alpha-elemental tin (space group #227), (001) face, 5.0 Å film, hydrogen-capped
functional: revPBE
γ (relative to bulk and molecular H$_2$): 0.539 J/m2

diamond-cubic germanium (space group #227), (111) face, 10.0 Å film, hydrogen-capped
functional: r²SCAN
remark: doubtful: it includes the strain energy of another functional's geometry
γ (relative to bulk and molecular H$_2$): 0.281 J/m2

C (space group Fd-3m), (111) surface, 12.4 Å film, hydrogen-capped
functional: GGA-PBE
γ (relative to bulk and molecular H$_2$): -0.969 J/m2

SnSi$_3$ (space group #160), (11$\bar{2}$0) face, 8.1 Å film, hydrogen-capped
functional: MACE-MPA-0 (machine-learned potential)
γ (relative to bulk and molecular H$_2$): 0.070 J/m2

SiSn (space group #8), (010) face, 4.2 Å film, hydrogen-capped
functional: AM05
remark: doubtful: it includes the strain energy of another functional's geometry
γ (relative to bulk and molecular H$_2$): 0.175 J/m2

SiGe (space group #166), (11$\bar{2}$0) face, 9.9 Å film, hydrogen-capped
functional: GGA-PBE
γ (relative to bulk and molecular H$_2$): 0.240 J/m2

GeSi3 (space group C2/m), (001) surface, 6.7 Å film, hydrogen-capped
functional: vdW-DF-cx
remark: doubtful: it includes the strain energy of another functional's geometry
γ (relative to bulk and molecular H$_2$): 0.707 J/m2

elemental silicon-XII, (10$\bar{1}$1) face, 15.1 Å film, hydrogen-capped
functional: LAK
remark: doubtful: it includes the strain energy of another functional's geometry
γ (relative to bulk and molecular H$_2$): -0.128 J/m2

SnGe (space group #164), (10$\bar{1}$0) face, 11.1 Å film, hydrogen-capped
functional: GGA-PBE
γ (relative to bulk and molecular H$_2$): 0.240 J/m2

Si3GeSn2 (space group P3m1), (11-20) surface, 6.3 Å film, hydrogen-capped
functional: SevenNet-l3i5 (machine-learned potential)
γ (relative to bulk and molecular H$_2$): 0.385 J/m2

SnGe$_3$ (space group #160), (11$\bar{2}$0) face, 8.3 Å film, hydrogen-capped
functional: SevenNet-0 (machine-learned potential)
γ (relative to bulk and molecular H$_2$): 0.108 J/m2

Si$_2$GeSn (space group #156), (11$\bar{2}$0) face, 4.1 Å film, hydrogen-capped
functional: GGA-PBE
γ (relative to bulk and molecular H$_2$): 0.207 J/m2

SiGeC$_2$ (space group #115), (100) face, 7.9 Å film, hydrogen-capped
functional: PET-OMAD-S (machine-learned potential)
γ (relative to bulk and molecular H$_2$): -0.234 J/m2

SnGe$_4$Si (space group #156), (11$\bar{2}$0) face, 6.2 Å film, hydrogen-capped
functional: GGA-PBE
γ (relative to bulk and molecular H$_2$): 0.248 J/m2

3C-carborundum, (110) face, 9.2 Å film, hydrogen-capped
functional: MACE-MPA-0 (machine-learned potential)
γ (relative to bulk and molecular H$_2$): -0.392 J/m2

SnSiGe$_2$ (space group #160), (11$\bar{2}$0) face, 8.2 Å film, hydrogen-capped
functional: GGA-PBE
remark: doubtful: it includes the strain energy of another functional's geometry
γ (relative to bulk and molecular H$_2$): 0.232 J/m2

SnSi$_5$ (space group #156), (11$\bar{2}$0) face, 4.0 Å film, hydrogen-capped
functional: GGA-PBE
γ (relative to bulk and molecular H$_2$): 0.105 J/m2

GeSi2 (space group C2/m), (001) surface, 19.2 Å film, hydrogen-capped
functional: PET-OMat-S (machine-learned potential)
γ (relative to bulk and molecular H$_2$): 0.128 J/m2

Si$_3$Ge$_2$Sn (space group #156), (11$\bar{2}$0) face, 6.1 Å film, hydrogen-capped
functional: RPBE
remark: doubtful: it includes the strain energy of another functional's geometry
γ (relative to bulk and molecular H$_2$): 0.030 J/m2

SnSi2Ge3 (space group P3m1), (11-20) surface, 8.1 Å film, hydrogen-capped
functional: MACE-MPA-0 (machine-learned potential)
γ (relative to bulk and molecular H$_2$): 0.192 J/m2

Sn3Ge (space group P3m1), (11-20) surface, 6.8 Å film, hydrogen-capped
functional: GGA-PBE
γ (relative to bulk and molecular H$_2$): 0.398 J/m2

SnGeSi (space group #12), (100) face, 12.4 Å film, hydrogen-capped
functional: GGA-PBE
γ (relative to bulk and molecular H$_2$): 0.353 J/m2

Sn2SiGe3 (space group Cm), (010) surface, 4.2 Å film, hydrogen-capped
functional: PBEsol+D3(BJ)
remark: doubtful: it includes the strain energy of another functional's geometry
γ (relative to bulk and molecular H$_2$): 0.519 J/m2

GeSi$_5$ (space group #44), (100) face, 7.8 Å film, hydrogen-capped
functional: PET-OMat-S (machine-learned potential)
γ (relative to bulk and molecular H$_2$): 0.112 J/m2

SnSi$_2$ (space group #119), (100) face, 6.2 Å film, hydrogen-capped
functional: LDA
remark: doubtful: it includes the strain energy of another functional's geometry
γ (relative to bulk and molecular H$_2$): 0.105 J/m2